chalcopyrite ZnSnN2 was studied in DFT (r2SCAN), where its electron density of states mass equals 0.057 m_e, its effective density of conduction states at 300 K equals 3.5e+17 per cm³, its distance to the next conduction band equals 2.76 eV, its hole mass equals 0.99 m_e, its hole density of states mass equals 2.6 m_e and its effective density of valence states at 300 K equals 1.1e+20 per cm³. Within r²SCAN+rVV10, RbKBi2S4 [C2] is found to have an electron density of states mass of 1.2 m_e, an effective density of conduction states at 300 K of 3.2e+19 per cm³, a distance to the next conduction band of 0.01 eV, a hole mass of 2.0 m_e, a hole density of states mass of 2.2 m_e and an effective density of valence states at 300 K of 8.4e+19 per cm³.